Calculated properties

When LaN₄Zr₃ [Cmmm, #65] is calculated with DFT-PBEsol, the theoretical band gap is 0.00 eV.

We ran DFT (r2SCAN) on AgTeO3 [P21/m] and found that its ΔEf is -0.80 eV per atom.

We ran hybrid DFT (HSE06) on Ti2RuZn [P4/mmm] (-1% uniaxial strain along [001]) and found that its density of states within about 0.2 eV of the Fermi energy is 0.246 states/eV per atom, its mean Fermi velocity ⟨vF⟩ is 3.513 10⁵ m/s, its strain energy Es is 0.694 meV per atom and its uniaxial normal stress (compression negative) is -1.512 GPa.

We ran DFT-PBEsol on Hg3ZnTe4 [Amm2] and found that its highest Gamma-point phonon wavenumber of the calculated cell is 162.5 cm⁻¹.

When ICl3 [P-1] is calculated with HSE06+D3, the theoretical band gap is 2.92 eV.

When InAl3N2As2 [P3m1] is calculated with PET-OMAD-S (machine-learned potential), the atomic volume is 17.5 Å3/atom.

When BeGe₂MgP₄ [I4̄, #82] (-2% biaxial strain in the (110) plane) is calculated with DFT-PBEsol, the frequency of the lowest Γ-point optical mode (negative values denote imaginary frequencies) is 102.1 cm⁻¹.

When MgN₂Zr [I4₁/amd, #141] is calculated with revM11, the theoretical smallest valence-to-conduction band gap at the same k-point is 6.639 eV.

When zinc-blende aluminum phosphide (+3.6% uniaxial strain along [111]) is calculated with DFT (LDA), the strain energy Es is 12.00 meV per atom and the uniaxial normal stress (compression negative) is 5.350 GPa.

We ran DFT (r2SCAN) on ordered Sn₂.₅Si₀.₅N₄ [Pm, #6] and found that its atomic volume is 15.3 Å3/atom.

We ran hybrid DFT (HSE06) on defect chalcopyrite manganese thiogallate (+3% biaxial strain in the (001) plane) and found that its net spin moment is 0.71 μB per atom.

When Ag2Cu [P63/mmc] (on the lattice of Pt2Cu) is calculated with DFT-PBEsol, the room-temperature resistivity is 2.0 μΩ·cm.